Computed values

Ruddlesden–Popper K₂SrTa₂O₇
functional: r2SCAN shifted to the HSE06 gap
refractive index at 589 nm (E ⊥ c): 1.96
refractive index along the c axis at 589 nm: 2.01

CsTlTcBr6 in C2
functional: r2SCAN+rVV10 shifted to the HSE06 gap
refractive index at 589 nm normal to the ab plane: 2.09
refractive index along the a axis at 589 nm: 2.40
refractive index along the b axis at 589 nm: 2.52

α-FeSO₄ in Cmcm, orthorhombic
functional: r2SCAN+U shifted to the HSE06 gap
refractive index along the a axis at 589 nm: 1.73
refractive index along the b axis at 589 nm: 1.72
refractive index along the c axis at 589 nm: 1.71

AcAl3(BO3)4 in R32
functional: r2SCAN shifted to the HSE06 gap
refractive index at 589 nm (E ⊥ c): 1.77
refractive index along the c axis at 589 nm: 1.71

SrCd2Br6·8H2O in P21212
functional: r2SCAN+rVV10 shifted to the HSE06 gap
refractive index along the a axis at 589 nm: 1.81
refractive index along the b axis at 589 nm: 1.81
refractive index along the c axis at 589 nm: 1.80

silver niobium vanadium sulfide Ag₁₅Nb₂V₃S₂₀ in P4̄2m, tetragonal
functional: r2SCAN+rVV10 shifted to the HSE06 gap
refractive index at 589 nm (E ⊥ c): 2.75
refractive index along the c axis at 589 nm: 2.73

CaMgGe2O6 in C2/c
functional: r2SCAN shifted to the HSE06 gap
refractive index at 589 nm for light polarized at 14° to a: 1.75
refractive index along the b axis at 589 nm: 1.77
refractive index at 24° from [001] at a wavelength of 589 nm: 1.78

K₂FeC₄O₄ in Fddd, orthorhombic
functional: r2SCAN shifted to the HSE06 gap
refractive index along the a axis at 589 nm: 2.07
refractive index along the b axis at 589 nm: 1.84
refractive index along the c axis at 589 nm: 1.98

C₉H₁₈Cu₂N₇ in P1̄, triclinic
functional: r2SCAN+rVV10 shifted to the HSE06 gap
refractive index at 589 nm for light polarized at 48° to a: 1.62
refractive index at 38° from [001] at a wavelength of 589 nm: 1.69
refractive index at 589 nm in a direction 45° from the b axis: 1.71

TlRu(SO₄)₂ in R3̄, rhombohedral
functional: r2SCAN shifted to the HSE06 gap
refractive index at 589 nm (E ⊥ c): 1.90
refractive index along the c axis at 589 nm: 1.87

C13H14CdCl2N2 in P2/c
functional: r2SCAN+rVV10 shifted to the HSE06 gap
refractive index along the b axis at 589 nm: 1.81
refractive index at 30° from [001] at a wavelength of 589 nm: 1.89
refractive index at 589 nm for light polarized at 49° to a: 1.94

NaRaBO₃ in C2/m, monoclinic
functional: r2SCAN shifted to the HSE06 gap
refractive index at 35° from [001] at a wavelength of 589 nm: 1.72
refractive index along the b axis at 589 nm: 1.75
refractive index at 589 nm for light polarized at 27° to a: 1.75

NaHS₄ in P1̄, triclinic
functional: r2SCAN+rVV10 shifted to the HSE06 gap
refractive index at 589 nm in a direction 34° from the b axis: 2.02
refractive index at 589 nm for light polarized at 38° to a: 2.59
refractive index at 43° from [001] at a wavelength of 589 nm: 3.96

Ge2Nb2O7 in P21
functional: r2SCAN shifted to the HSE06 gap
refractive index at 589 nm for light polarized at 17° to a: 2.36
refractive index along the b axis at 589 nm: 2.40
refractive index at 11° from [001] at a wavelength of 589 nm: 2.49

In₂SnTeO₈ in Cmmm, orthorhombic
functional: r2SCAN shifted to the HSE06 gap
refractive index along the a axis at 589 nm: 2.01
refractive index along the b axis at 589 nm: 1.96
refractive index along the c axis at 589 nm: 2.05

rubidium gadolinium yttrium telluride Rb₂GdYTe₄ in P3̄m1, trigonal
functional: r2SCAN+rVV10 shifted to the HSE06 gap
refractive index at 589 nm (E ⊥ c): 2.88
refractive index along the c axis at 589 nm: 2.61

BaCd2Ti2O7 in Imm2
functional: r2SCAN shifted to the HSE06 gap
refractive index along the a axis at 589 nm: 2.22
refractive index along the b axis at 589 nm: 2.11
refractive index along the c axis at 589 nm: 2.08

CmI₂Cl in C2/m, monoclinic
functional: r2SCAN+rVV10 shifted to the HSE06 gap
refractive index at 45° from [001] at a wavelength of 589 nm: 1.94
refractive index along the b axis at 589 nm: 1.97
refractive index at 589 nm for light polarized at 26° to a: 2.05

potassium barium ruthenium oxide K₃Ba₂RuO₆ in C2/m, monoclinic
functional: r2SCAN shifted to the HSE06 gap
refractive index (589 nm, nearly ⊥ ab plane): 2.03
refractive index at 589 nm for light polarized at 8° to a: 2.12
refractive index along the b axis at 589 nm: 2.13

Pb2VCl6 in R-3
functional: r2SCAN+U+rVV10 shifted to the HSE06 gap
refractive index at 589 nm (E ⊥ c): 2.12
refractive index along the c axis at 589 nm: 2.08

KCuPuSe3 in Cmcm
functional: r2SCAN+rVV10 shifted to the HSE06 gap
refractive index along the a axis at 589 nm: 2.61
refractive index along the b axis at 589 nm: 2.62
refractive index along the c axis at 589 nm: 2.21

potassium manganese palladium bromide KMn₂PdBr₈ in P1̄, triclinic
functional: r2SCAN+U+rVV10 shifted to the HSE06 gap
refractive index at 52° from [001] at a wavelength of 589 nm: 2.12
refractive index at 41° from [001] at a wavelength of 589 nm: 2.00
refractive index at 589 nm in a direction 31° from the b axis: 2.47

Ba₃ReO₅Cl₂ in Cmcm, orthorhombic
functional: r2SCAN shifted to the HSE06 gap
refractive index along the a axis at 589 nm: 1.91
refractive index along the b axis at 589 nm: 1.87
refractive index along the c axis at 589 nm: 1.90

copper zinc cobalt fluoride CuZnCoF₆ in C2/c, monoclinic
functional: r2SCAN+U shifted to the HSE06 gap
refractive index at 12° from [001] at a wavelength of 589 nm: 1.58
refractive index along the b axis at 589 nm: 1.58
refractive index at 589 nm for light polarized at 13° to a: 1.62